DFT results

According to r²SCAN, B on the Ga site in α-Ga2O3 (charge +4, B relaxed off the site) (remark: rough, as an atom is too loosely held to be harmonic) has a stretching force constant between B and O (the nearest O among the neighbors of B and of its starting site) of 20.6 eV/Å², a stretching force constant between B and O (the 2nd nearest O among the neighbors of B and of its starting site) of 13.5 eV/Å², a stretching force constant between B and O (the 3rd nearest O among the neighbors of B and of its starting site) of 12.2 eV/Å², a stretching force constant between B and O (the 4th nearest O among the neighbors of B and of its starting site) of 0.2 eV/Å², a stretching force constant between B and Ga (the nearest Ga among the neighbors of B and of its starting site) of 6.7 eV/Å² and a stretching force constant between B and O (the 5th nearest O among the neighbors of B and of its starting site) of 1.7 eV/Å².